DFT results

DFT-r2SCAN run on W3GeSi5 in Fmm2, under uniaxial strain of -3% in the [001] direction, other dimensions fixed (remark: doubtful) finished: average DOS within approximately ±0.2 eV of the Fermi level = 0.070 states/eV per atom, strain-induced change in total energy = 23.41 meV per atom
PW91 run on TiTaAl6 in Cmmm, under biaxial strain of +1.5% in the (001) plane finished: average DOS within approximately ±0.2 eV of the Fermi level = 0.292 states/eV per atom
DFT-PBEsol run on HfZr2Ti2N5 in R-3m, under uniaxial strain of -1% in the [0001] direction finished: average DOS within approximately ±0.2 eV of the Fermi level = 0.352 states/eV per atom, strain-induced change in total energy = 1.259 meV per atom, uniaxial stress σ (positive in tension) = -3.497 GPa
DFT-PBE run on GeP3 in R-3m, under 2 GPa pressure finished: average DOS within approximately ±0.2 eV of the Fermi level = 0.212 states/eV per atom
DFT-PBEsol run on Lu3Mn3Ga2Si in P-6, -3% biaxial strain in the (0001) plane finished: average DOS within approximately ±0.2 eV of the Fermi level = 0.902 states/eV per atom, degree of spin polarisation around E_F = -22.66 %, maximum spin magnetic moment on a single atom = 2.405 μB, strain-induced change in total energy = 11.86 meV per atom, half-trace of the in-plane stress tensor (compression negative) = -3.651 GPa
DFT-PBEsol run on Ni6GaAl in P4/mmm, -3% biaxial strain in the (001) plane finished: average DOS within approximately ±0.2 eV of the Fermi level = 0.967 states/eV per atom, degree of spin polarisation around E_F = -31.74 %, maximum spin magnetic moment on a single atom = 0.188 μB, strain-induced change in total energy = 16.07 meV per atom, half-trace of the in-plane stress tensor (compression negative) = -8.128 GPa
DFT-PBE run on MgLa2BiO6 in R-3 finished: average DOS within approximately ±0.2 eV of the Fermi level = 0.443 states/eV per atom
DFT-PBE run on bcc Fe, under 2 GPa pressure finished: average DOS within approximately ±0.2 eV of the Fermi level = 0.966 states/eV per atom, average band velocity magnitude at E_F = 3.982 10⁵ m/s, degree of spin polarisation around E_F = 46.16 %, VRH shear modulus G = 88.54 GPa, Hill Young's modulus E_H = 232.4 GPa, C11 = 297.6 GPa; vs experiment: Fe (Im-3m) at ambient pressure: shear modulus 82 GPa (polycrystal, electrolytic); Fe (bcc, Im-3m) at ambient pressure: Young's modulus 211.4 GPa, C11 237 GPa (250 K)
PBEsol+SOC run on TiTa2NbC4 in P2/m, under uniaxial strain of +1.6% in the [010] direction finished: average DOS within approximately ±0.2 eV of the Fermi level = 0.338 states/eV per atom
DFT-r2SCAN run on Pb2TiRuO6 in P4/mmm finished: average DOS within approximately ±0.2 eV of the Fermi level = 0.146 states/eV per atom, degree of spin polarisation around E_F = -75.70 %
DFT-PBE run on CaTiCd4Sb4 in P2/m finished: average DOS within approximately ±0.2 eV of the Fermi level = 0.379 states/eV per atom, degree of spin polarisation around E_F = 76.53 %, maximum spin magnetic moment on a single atom = 1.833 μB
PBE+D3(BJ) run on Al4Se3Te3 in P2/m, under biaxial strain of +1% in the (001) plane finished: average DOS within approximately ±0.2 eV of the Fermi level = 0.197 states/eV per atom, strain-induced change in total energy = 1.883 meV per atom, half-trace of the in-plane stress tensor (compression negative) = 1.274 GPa